First-principles data

According to r2SCAN meta-GGA, the (011) surface of CaAl2Se2S2 (space group Cccm) (ending in SeS over Al, from the bulk band edges) has a CBM depth below vacuum of 2.99 eV.
At the HSE06 hybrid DFT level, a (11-20) slab of SnCuY$_3$S$_7$ (space group P6$_3$, No. 173) (outermost layer Y, subsurface Y and 2 S, from the bulk band edges) shows a CBM depth below vacuum of 2.24 eV.